With HSE06 with spin-orbit coupling where it matters, at 300 K, we obtain for hexagonal InMg2PSe2 in P63mc, #186 (carriers: holes) a hole density-of-states effective mass (HSE06) of 2.75 m0.
Calculations on trigonal Be2MgN2 in P-3m1, #164 with HSE06 with spin-orbit coupling where it matters, at 300 K yield a hole density-of-states effective mass (HSE06) of 1.84 m0.
With HSE06 with spin-orbit coupling where it matters, at 300 K, we obtain for tetragonal Ga2H4P4Zn in I-4, #82 (carriers: holes) a hole density-of-states effective mass (HSE06) of 0.96 m0.
Calculations on monoclinic BeCdSSe in Cc, #9 (carriers: holes) with HSE06 with spin-orbit coupling where it matters, at 300 K yield a hole density-of-states effective mass (HSE06) of 0.65 m0.
Calculations on cubic CaPbS2 in Fd-3m, #227 (carriers: holes) with HSE06 with spin-orbit coupling where it matters, at 300 K yield a hole density-of-states effective mass (HSE06) of 1.42 m0.
Calculations on tetragonal Cu2GeMgSe4 in I-4, #82 (carriers: holes) with HSE06 with spin-orbit coupling where it matters, at 300 K yield a hole density-of-states effective mass (HSE06) of 1.00 m0.
With HSE06 with spin-orbit coupling where it matters, at 300 K, we obtain for triclinic AsKMo2O12V2 in P-1, #2 (carriers: holes) (remark: without spin-orbit coupling) a hole density-of-states effective mass (HSE06) of 12.85 m0.
Calculations on InAl2As3 in Cmc21 (carriers: holes) with HSE06 with spin-orbit coupling where it matters, at 300 K yield a hole density-of-states effective mass (HSE06) of 0.49 m0.
Calculations on orthorhombic AlMg6SbTe7Zn in Pmn21, #31 with HSE06 with spin-orbit coupling where it matters, at 300 K yield a hole density-of-states effective mass (HSE06) of 0.56 m0.
With HSE06 with spin-orbit coupling where it matters, at 300 K, we obtain for antifluorite Be2C a hole density-of-states effective mass (HSE06) of 1.33 m0.
With HSE06 with spin-orbit coupling where it matters, at 300 K, we obtain for Mg3PN in Pnma (carriers: holes) a hole density-of-states effective mass (HSE06) of 0.57 m0.
With HSE06 with spin-orbit coupling where it matters, at 300 K, we obtain for tetragonal BeCdS2 in I-42d, #122 a hole density-of-states effective mass (HSE06) of 0.85 m0.
Calculations on orthorhombic Be3MgSe4 in Amm2, #38 with HSE06 with spin-orbit coupling where it matters, at 300 K yield a hole density-of-states effective mass (HSE06) of 0.78 m0.
With HSE06 with spin-orbit coupling where it matters, at 300 K, we obtain for monoclinic Al2As2Ca3P2 in C2/c, #15 (carriers: holes) a hole density-of-states effective mass (HSE06) of 0.43 m0.
With HSE06 with spin-orbit coupling where it matters, at 300 K, we obtain for CuGa3P2Se2 in P-4m2 a hole density-of-states effective mass (HSE06) of 0.68 m0.
Calculations on orthorhombic AgAlBeTe4Zn in P222, #16 with HSE06 with spin-orbit coupling where it matters, at 300 K yield a hole density-of-states effective mass (HSE06) of 0.35 m0.
With HSE06 with spin-orbit coupling where it matters, at 300 K, we obtain for trigonal Cu2GeS2Se2Sr in P3121, #152 (carriers: holes) a hole density-of-states effective mass (HSE06) of 1.08 m0.
Calculations on trigonal BeCdTe2 in P3m1, #156 with HSE06 with spin-orbit coupling where it matters, at 300 K yield a hole density-of-states effective mass (HSE06) of 0.51 m0.
Calculations on tetragonal ordered Mg0.75Zn0.25O in I4/mmm, #139 (carriers: holes) with HSE06 with spin-orbit coupling where it matters, at 300 K yield a hole density-of-states effective mass (HSE06) of 3.12 m0.
With HSE06 with spin-orbit coupling where it matters, at 300 K, we obtain for monoclinic Be2CdMgTe4 in Pc, #7 (carriers: holes) a hole density-of-states effective mass (HSE06) of 0.52 m0.
Calculations on monoclinic Be3Se4Zn in Pm, #6 with HSE06 with spin-orbit coupling where it matters, at 300 K yield a hole density-of-states effective mass (HSE06) of 0.59 m0.
Calculations on tetragonal BeMg2Te4Zn in I-42m, #121 with HSE06 with spin-orbit coupling where it matters, at 300 K yield a hole density-of-states effective mass (HSE06) of 0.59 m0.
Calculations on monoclinic Al2GeMg2Te3 in P21, #4 (carriers: holes) with HSE06 with spin-orbit coupling where it matters, at 300 K yield a hole density-of-states effective mass (HSE06) of 1.39 m0.
Calculations on monoclinic Cd2Se3TeZn2 in C2, #5 with HSE06 with spin-orbit coupling where it matters, at 300 K yield a hole density-of-states effective mass (HSE06) of 0.62 m0.
With HSE06 with spin-orbit coupling where it matters, at 300 K, we obtain for tetragonal Cu2MgSiTe4 in I-42m, #121 a hole density-of-states effective mass (HSE06) of 0.59 m0.
Calculations on triclinic CH3NH3TlGe2Cl5F in P1, #1 (carriers: holes) with HSE06 with spin-orbit coupling where it matters, at 300 K yield a hole density-of-states effective mass (HSE06) of 0.82 m0.
Calculations on monoclinic AgAuGeRaS4 in C2, #5 (carriers: holes) with HSE06 with spin-orbit coupling where it matters, at 300 K yield a hole density-of-states effective mass (HSE06) of 0.51 m0.
With HSE06 with spin-orbit coupling where it matters, at 300 K, we obtain for monoclinic AsGa3S3 in Pc, #7 (carriers: holes) a hole density-of-states effective mass (HSE06) of 1.42 m0.
With HSE06 with spin-orbit coupling where it matters, at 300 K, we obtain for orthorhombic ordered BeTe0.5Se0.5 in Pna21, #33 (carriers: holes) a hole density-of-states effective mass (HSE06) of 0.49 m0.